Calculated properties

We ran r2SCAN on Hf1 Mn1 Rh1 Ti1 in F-43m and found that its average Bader volume of Hf is 13.1 Å^3, its average Bader volume of Ti is 9.9 Å^3, its average Bader volume of Mn is 15.9 Å^3 and its average Bader volume of Rh is 21.6 Å^3.
When Gd3WB7 in Cmcm is calculated with r2SCAN, the average Bader volume of Gd is 15.8 Å^3, the average Bader volume of W is 13.8 Å^3 and the average Bader volume of B is 10.5 Å^3.
When Mg1 O8 Te3 in C2/c is calculated with r2SCAN, the average Bader volume of Mg is 5.4 Å^3, the average Bader volume of Te is 12.9 Å^3 and the average Bader volume of O is 13.1 Å^3.
We ran r²SCAN+U+rVV10 on Ra2MnCl6 in P21/c and found that its average Bader volume of Ra is 29.9 Å^3, its average Bader volume of Mn is 11.2 Å^3 and its average Bader volume of Cl is 31.7 Å^3.
We ran r2SCAN on TaAlB4 in P6/mmm and found that its average Bader volume of Ta is 11.9 Å^3, its average Bader volume of Al is 4.2 Å^3 and its average Bader volume of B is 9.2 Å^3.
We ran r2SCAN on Ca2 O5 Rh1 Sr1 in Immm and found that its average Bader volume of Sr is 17.3 Å^3, its average Bader volume of Ca is 11.7 Å^3, its average Bader volume of Rh is 10.2 Å^3 and its average Bader volume of O is 13.7 Å^3.
We ran r2SCAN on In2 La5 Rh2 in Cmce and found that its average Bader volume of La is 25.6 Å^3, its average Bader volume of Rh is 28.2 Å^3 and its average Bader volume of In is 40.7 Å^3.
When Ba1 Ga1 Si1 Sr1 in Amm2 is calculated with r2SCAN, the average Bader volume of Ba is 31.5 Å^3, the average Bader volume of Sr is 23.6 Å^3, the average Bader volume of Ga is 35.6 Å^3 and the average Bader volume of Si is 37.2 Å^3.